[r2SCAN+rVV10] TmAgTe2 (space group P-3m1): volume per atom = 27.9 A^3/atom
[the study of adsorption in HSE06 (starting from r2SCAN's structures)] Nb2Au3 (space group I4/mmm, tetragonal), (001) slab: energy of hydrogen adsorption with the Heyd–Scuseria–Ernzerhof (HSE06) functional = 0.04 eV, energy of nitrogen adsorption with the Heyd–Scuseria–Ernzerhof (HSE06) functional = 1.86 eV, E_ads(H) − E_ads(N) (HSE06) = -1.82 eV
[r2SCAN+rVV10] InAl2As3 (space group Cc, monoclinic): volumetric mass density = 4.49 g/cm3, decomposition energy (negative if stable) = 3 meV per atom, E_coh = 3.74 eV/atom
[r2SCAN+rVV10] Ti4CoBi2 (space group I4/mcm, tetragonal): elastic shear modulus = 58 GPa, Young modulus = 144 GPa
[r2SCAN+U, scaled to measurement] Mg(ClO3)2·2H2O (space group P21/c, monoclinic): photoluminescence (PL) emission energy of divalent manganese from r2SCAN with a Hubbard U correction = 1.73 eV
[r2SCAN+rVV10] In2BiTe (space group R-3m, rhombohedral): volumetric mass density = 7.87 g/cm3, decomposition energy (negative if stable) = 49 meV per atom, E_coh = 2.76 eV/atom, total DOS at the Fermi energy = 0.36 per eV per atom
[r2SCAN+D4] LiSb2Te4 (space group R-3m, rhombohedral): volumetric mass density = 6.01 g/cm3, decomposition energy (negative if stable) = 30 meV per atom, total DOS at the Fermi energy = 0.38 per eV per atom
[r2SCAN] V2In (space group P4/nmm, tetragonal): magnetic moment = 0.00 Bohr magnetons per atom
[HSE06] MgCdSn2P4 (space group I-4, tetragonal): calculated minimum direct band gap = 1.72 eV, calculated electronic band gap Eg with SOC included = 1.70 eV
[r2SCAN] Ti2MoSi6 (space group C222, orthorhombic): volume per atom = 13.7 A^3/atom
[r2SCAN] Ra4ZrRu3O12 (space group R-3m, rhombohedral): elastic shear modulus = 61 GPa, Young modulus = 159 GPa
[r2SCAN] Cd2ZnTe3 (space group Imm2, orthorhombic): heat of formation = -0.56 eV/atom
[an optimally tuned hybrid (PBE-based, with a spin-orbit correction)] Cu2FeSn3S8 (space group R-3m): calculated optimally tuned hybrid-functional separation between the lowest direct gap and the fundamental gap = 0.09 eV
[r2SCAN+rVV10] PbSnTeSe (space group R3m), (10-17) surface: surface energy γ = 0.40 J m⁻²
[HSE06] ZrTi7V16O56 (space group R-3, rhombohedral): calculated band-gap energy = 3.55 eV
[r2SCAN] Ga2Si2O7 (space group P21/c, monoclinic): Eb (hydrogenic donor) = 117.8 meV, effective Bohr radius of a hydrogenic donor = 7.8 Å, effective static dielectric constant seen by a point charge = 8.0